Calculated properties

## Sn2WS3Se3 [P3m1, trigonal]
PET-OMat-S (machine-learned potential) results
remark: doubtful: it includes the strain energy of another functional's geometry
formation energy: -0.27 eV per atom

## ZrHfO3Se [Pmm2, orthorhombic]
vdW-DF-C09 results
formation energy: -2.98 eV per atom